DFT results

LC-ωPBE-D3(BJ)/SMD//B3LYP-D4 predicts that aqueous Ge-H bond oxidation with AcOOH as the oxidant in the Ge(SiH3)2F-H cluster used to model SiGe (with 3 extra explicit solvent waters and 1 molar etchant, an alternative (concerted oxidation) to the lowest-lying pathway found) (remark: this method missed its lab check; ωB97M-V's barriers for Ge and SiGe are far above those from measured etch rates) has a Gibbs energy barrier at 25 °C (largest rise from the reactants or any minimum reached first) of 150.7 kJ/mol.

LC-ωPBE-D3(BJ)/SMD//B3LYP-D4 predicts that Si-H bond cleavage in Si(SiH3)3-H (Si cluster model) by aqueous NH3 (explicit solvation by 3 extra waters, 1 molar etchant, direct channel, not via an adduct) (remark: this method missed its lab check) has a Gibbs energy barrier at 25 °C (largest rise from the reactants or any minimum reached first) of 159.7 kJ/mol and a log10 of the Eyring rate per bond in s⁻¹ (25 °C, 1 mol/L of etchant) of -15.2.